crystal & space group & system & functional & result \\
\hline
CoNiAl2 & P4/mmm, no. 123 & (110) slab, 4.1 Å film & MACE-MPA-0 (machine-learned potential) & surface energy γ 1.9 J/m^2 \\
Ge (germanium) & - & (111) slab, 10.0 Å film, hydrogen-capped & LDA & valence band maximum below the vacuum level 4.0 eV \\